[r²SCAN with HSE06's shift] a-Se0.58S0.29As0.13 (remark: a learned potential made the glass; this method failed a lab check: Tauc gap, between like materials): calculated Tauc gap = 1.76 eV
[r²SCAN] a-Sn0.64Al0.36O1.82 (remark: a learned potential made the glass): total dielectric constant (electronic + ionic) = 12.9
[r²SCAN] Zr0.57Ni0.31Y0.12 metallic glass (remark: a learned potential made the glass): dens. = 6.696 g/cm^3, average coordination number = 12.2, average nearest-neighbor bond length = 3.055 Å, formation energy per atom (E_form) = -0.151 eV atom⁻¹
[r²SCAN+rVV10] a-Sb0.6Te0.35Ge0.05 (remark: a learned potential made the glass): dens. = 6.007 g/cm^3, E = 25.2 GPa, average coordination number = 2.85, average nearest-neighbor bond length = 2.880 Å, formation energy per atom (E_form) = 0.0689 eV atom⁻¹
[r²SCAN+rVV10] a-Si0.53Zn0.18B0.16Al0.13O1.68 (remark: a learned potential made the glass): dens. = 2.629 g/cm^3, E = 59.0 GPa, cation coordination number (mean) = 3.92, average nearest-neighbor bond length = 1.690 Å, formation energy per atom (E_form) = -2.72 eV atom⁻¹
[r²SCAN] amorphous Zr37La28Si22Hf13 oxide (remark: a learned potential made the glass): total dielectric constant (electronic + ionic) = 17.0
[r²SCAN with HSE06's shift] amorphous hafnium strontium silicon oxynitride (Sr/(Hf+Sr+Si) = 0.23, Si/(Hf+Sr+Si) = 0.19, N/(N+O) = 0.06) (remark: a learned potential made the glass): calculated Tauc gap = 4.67 eV, index of refraction (n) for 633 nm light = 1.927
[r²SCAN] a-La0.57Zr0.24Si0.19O1.71 (remark: a learned potential made the glass): total dielectric constant (electronic + ionic) = 20.8
[r²SCAN+rVV10] amorphous Sn79Ga21 oxide (remark: a learned potential made the glass): dens. = 6.435 g/cm^3, E = 133 GPa, cation coordination number (mean) = 5.70, average nearest-neighbor bond length = 2.043 Å, formation energy per atom (E_form) = -1.78 eV atom⁻¹
[r²SCAN+rVV10] amorphous La61Al39 oxide (remark: a learned potential made the glass): dens. = 5.299 g/cm^3, E = 83.1 GPa, cation coordination number (mean) = 5.75, average nearest-neighbor bond length = 2.280 Å, formation energy per atom (E_form) = -3.54 eV atom⁻¹
[r²SCAN with HSE06's shift] amorphous hafnium silicon aluminum oxynitride (Si/(Hf+Si+Al) = 0.34, Al/(Hf+Si+Al) = 0.11, N/(N+O) = 0.5) (remark: a learned potential made the glass): calculated Tauc gap = 3.67 eV, index of refraction (n) for 633 nm light = 2.190
[r²SCAN] a-Se0.66Ga0.24Ge0.05Sb0.05 (remark: a learned potential made the glass): total dielectric constant (electronic + ionic) = 13.6
[r²SCAN+rVV10] amorphous Si50Zr30Hf20 oxide (remark: a learned potential made the glass): dens. = 4.327 g/cm^3, E = 80.8 GPa, cation coordination number (mean) = 4.93, average nearest-neighbor bond length = 1.904 Å, formation energy per atom (E_form) = -3.27 eV atom⁻¹
[r²SCAN+rVV10] a-Al0.57Y0.22Hf0.21O1.6 (remark: a learned potential made the glass): dens. = 5.161 g/cm^3, E = 128 GPa, cation coordination number (mean) = 5.32, average nearest-neighbor bond length = 2.011 Å, formation energy per atom (E_form) = -3.48 eV atom⁻¹
[r²SCAN] a-La0.4Si0.34Hf0.26O1.8 (remark: a learned potential made the glass): total dielectric constant (electronic + ionic) = 15.0
[r²SCAN] amorphous Hf62Mg14Al13La11 oxide (remark: a learned potential made the glass): total dielectric constant (electronic + ionic) = 19.1
[HSE06] a-Se0.525Sb0.24As0.12Ge0.115 (remark: a learned potential made the glass): calculated bandgap without tail states = 1.84 eV
[r²SCAN] a-Sn0.7Zr0.3Ox (remark: a learned potential made the glass): total dielectric constant (electronic + ionic) = 16.8
[r²SCAN+rVV10] amorphous Hf52Y48 oxide (remark: a learned potential made the glass): dens. = 7.499 g/cm^3, E = 133 GPa, cation coordination number (mean) = 6.45, average nearest-neighbor bond length = 2.207 Å, formation energy per atom (E_form) = -3.81 eV atom⁻¹
[r²SCAN+rVV10] a-Te0.42Ge0.25Se0.21Ga0.12 (remark: a learned potential made the glass): dens. = 5.146 g/cm^3, E = 24.5 GPa, average coordination number = 2.86, average nearest-neighbor bond length = 2.589 Å, formation energy per atom (E_form) = -0.138 eV atom⁻¹
[r²SCAN with HSE06's shift] a-Te0.56S0.2As0.15Ge0.09 (remark: a learned potential made the glass): index of refraction (n) for 1550 nm light = 3.868
[r²SCAN] a-Ti0.56Zr0.35Al0.09O1.96 (remark: a learned potential made the glass): total dielectric constant (electronic + ionic) = 23.8
[r²SCAN with HSE06's shift] a-Ta0.36Bi0.14Te0.5O2.11 (remark: a learned potential made the glass): calculated Tauc gap = 3.86 eV, index of refraction (n) for 633 nm light = 2.213
[r²SCAN with HSE06's shift] a-Te0.56Se0.34As0.1 (remark: a learned potential made the glass): index of refraction (n) for 1550 nm light = 4.284
[r²SCAN] amorphous Fe85P15 (remark: a learned potential made the glass): dens. = 7.233 g/cm^3, average coordination number = 12.4, average nearest-neighbor bond length = 2.570 Å, formation energy per atom (E_form) = -0.0556 eV atom⁻¹
[r²SCAN] amorphous Sn80In13Ga7 oxide (remark: a learned potential made the glass): total dielectric constant (electronic + ionic) = 15.8
[r²SCAN+rVV10] amorphous C59H41 at 2.215 g/cm³ (remark: a learned potential made the glass): E = 266 GPa, average coordination number = 3.58, average nearest-neighbor bond length = 1.493 Å, formation energy per atom (E_form) = 0.205 eV atom⁻¹, scalar pressure = 17 GPa
[r²SCAN+rVV10] a-Se0.4As0.31Te0.29 (remark: a learned potential made the glass): dens. = 4.869 g/cm^3, E = 15.1 GPa, average coordination number = 2.37, average nearest-neighbor bond length = 2.533 Å, formation energy per atom (E_form) = 0.0244 eV atom⁻¹
[r²SCAN with HSE06's shift] a-Hf0.37La0.31Al0.25Zr0.07O1.72 (remark: a learned potential made the glass): calculated Tauc gap = 5.51 eV, index of refraction (n) for 633 nm light = 1.980
[r²SCAN+rVV10] melt-quenched amorphous 32.5Al2O3·31.8ZrO2·27.8SrO·7.9HfO2 (remark: a learned potential made the glass): dens. = 4.466 g/cm^3, E = 114 GPa, cation coordination number (mean) = 5.57, average nearest-neighbor bond length = 2.141 Å, formation energy per atom (E_form) = -3.40 eV atom⁻¹
[r²SCAN+rVV10] a-Ta0.5Si0.43Ti0.07O2.25 (remark: a learned potential made the glass): dens. = 5.170 g/cm^3, E = 80.0 GPa, cation coordination number (mean) = 4.80, average nearest-neighbor bond length = 1.819 Å, formation energy per atom (E_form) = -3.00 eV atom⁻¹
[r²SCAN with HSE06's shift] a-Zr0.55Al0.36Ti0.09O1.82 (remark: a learned potential made the glass): calculated Tauc gap = 4.62 eV, index of refraction (n) for 633 nm light = 2.047